Computed values

With MACE-MPA-0 (machine-learned potential), we obtain for KBiO2 [R-3m] a Voigt–Reuss–Hill shear modulus of 34.23 GPa, an E_Hill of 87.73 GPa, an elastic stiffness coefficient c11 of 128.0 GPa, an elastic stiffness coefficient c12 of 45.40 GPa, an elastic stiffness coefficient c13 of 37.99 GPa and an elastic stiffness coefficient c33 of 106.8 GPa.

Calculations on AlBaSn [#187] with PET-MAD-S 1.6 (machine-learned potential) yield a Voigt–Reuss–Hill shear modulus of 27.15 GPa, an E_Hill of 66.71 GPa, an elastic stiffness coefficient c11 of 86.90 GPa, an elastic stiffness coefficient c12 of 27.36 GPa, an elastic stiffness coefficient c13 of 23.12 GPa and an elastic stiffness coefficient c33 of 56.53 GPa.

Calculations on AlGaInSb3 [#156] with PBEsol yield a Voigt–Reuss–Hill shear modulus of 25.10 GPa, an E_Hill of 64.21 GPa, an elastic stiffness coefficient c11 of 84.92 GPa, an elastic stiffness coefficient c12 of 31.72 GPa, an elastic stiffness coefficient c13 of 27.41 GPa and an elastic stiffness coefficient c33 of 92.91 GPa.

Calculations on BeLiSb [#194] with PET-MAD-S 1.6 (machine-learned potential) yield a Voigt–Reuss–Hill shear modulus of 25.66 GPa, an E_Hill of 63.70 GPa, an elastic stiffness coefficient c11 of 143.4 GPa, an elastic stiffness coefficient c12 of 43.10 GPa, an elastic stiffness coefficient c13 of 5.96 GPa and an elastic stiffness coefficient c33 of 45.03 GPa.

Calculations on Ga4S2SeTe [#156] with PET-OMAD-S+D3(BJ) (machine-learned potential) yield a Voigt–Reuss–Hill shear modulus of 16.55 GPa, an E_Hill of 43.10 GPa, an elastic stiffness coefficient c11 of 88.94 GPa, an elastic stiffness coefficient c12 of 33.10 GPa, an elastic stiffness coefficient c13 of 14.71 GPa and an elastic stiffness coefficient c33 of 47.03 GPa.

With SevenNet-l3i5 (machine-learned potential), we obtain for NbO8Zr3 [#25] a Voigt–Reuss–Hill shear modulus of 40.62 GPa and an E_Hill of 111.9 GPa.

With PET-OMat-S (machine-learned potential), we obtain for Al8NbTa3 [#156] a Voigt–Reuss–Hill shear modulus of 76.78 GPa, an E_Hill of 194.4 GPa, an elastic stiffness coefficient c11 of 251.4 GPa, an elastic stiffness coefficient c12 of 80.45 GPa, an elastic stiffness coefficient c13 of 87.49 GPa and an elastic stiffness coefficient c33 of 233.2 GPa.

With PBEsol, we obtain for In4N3P [#215] a Voigt–Reuss–Hill shear modulus of 41.78 GPa, an E_Hill of 111.2 GPa, an elastic stiffness coefficient c11 of 144.6 GPa, an elastic stiffness coefficient c12 of 92.50 GPa, an elastic stiffness coefficient c44 of 57.35 GPa and a Poisson's ratio (Voigt–Reuss–Hill average) of 0.331.